When lithium strontium manganese fluoride (LiSrMnF$_{6}$) (Cc) is calculated with r²SCAN, the calculated gap between filled and empty bands at the mesh's k-points, which can be wider than the band gap (0 if under 0.1 eV) is 0.97 eV.
When Zr$_{2}$CN (R$\bar{3}$m) is calculated with PET-OMat-S (machine-learned potential), the volume is 13 Å³ per atom.
We ran PBE+D3(BJ) on NbReS$_{2}$Se$_{2}$ (P$\bar{6}$m2) and found that its density is 7.243 g/cm³, its mean distance to the nearest neighbour is 2.489 Å, its lattice constant a is 3.323 Å, its lattice constant c is 12.02 Å and its mean distance from the Nb site to its 6 nearest neighbours is 2.575 Å.
We ran GGA-PBEsol on scandium lead niobium oxide (ScPb$_{2}$NbO$_{6}$) (Amm2) ((001) in-plane biaxial strain of +2%) (remark: without LO-TO splitting) and found that its highest zone-center phonon is 691 cm⁻¹.
We ran mBJ on Ag$_{2}$MgHgAs$_{2}$S$_{6}$ (P1) (under uniaxial strain of +1.5% in the [100] direction) and found that its electron effective mass is 0.68 electron masses.
We ran GFN1-xTB (tight binding) on wurtzite InN (P63mc) (+3% biaxial strain in the (0001) plane, other dimensions held) and found that its energy relative to the unstrained cell is 15.90 meV/atom and its mean in-plane stress, positive in tension is 4.563 GPa.
When Mg$_{4}$S$_{3}$Te (P3m1) is calculated with PBEsol+D3, the electron effective mass is 0.24 electron masses.
When ZrVCSi (R3m) is calculated with PET-OMat-S (machine-learned potential), the volume is 14 Å³ per atom.
We ran r²SCAN on Fe$_{2}$Ni intermetallic (Fd$\bar{3}$m) (remark: doubtful: it includes the strain energy of another functional's geometry) and found that its formation energy is 0.3 eV per atom.
We ran r²SCAN on bismuth ruthenium oxide (BiRuO$_{3}$) (R3c) and found that its volume is 12 Å³ per atom.
We ran PET-OMat-S (machine-learned potential) on CoAgGaSb (Pmn21) and found that its volume is 18 Å³ per atom.
We ran GGA-PBEsol on yttrium indium nitride (Y$_{4}$InN$_{5}$) (R$\bar{3}$m) and found that its elastic constant C13 is 90.57 GPa, its elastic constant C33 is 322.1 GPa, its elastic constant C44 is 95.87 GPa, its Poisson's ratio (Hill average) is 0.243, its longitudinal speed of sound in a polycrystal is 6.983 km/s and its transverse speed of sound in a polycrystal is 4.071 km/s.
When IrCo$_{2}$Ni intermetallic (P3m1) is calculated with PET-OMat-S (machine-learned potential), the shear modulus (Hill average) is 103.3 GPa, the Young's modulus (Hill average) is 266.2 GPa, the elastic constant C11 is 378.2 GPa, the elastic constant C12 is 145.7 GPa, the elastic constant C13 is 119.5 GPa and the elastic constant C33 is 358.1 GPa.
When a 2D sheet of indium sulfide (InS) (+3% uniaxial strain along the shortest lattice vector) is calculated with GGA-PBEsol (remark: without LO-TO splitting), the highest zone-center phonon is 284 cm⁻¹.
We ran revTPSS on NaLiTaNbO$_{6}$ (R3) and found that its hole mass (harmonic mean over directions) is 2.582 m_e.
We ran SCAN on Cu and found that its density of states within about 0.2 eV of the Fermi level is 0.283 states/eV per atom and its mean Fermi velocity is 11.46 10⁵ m/s.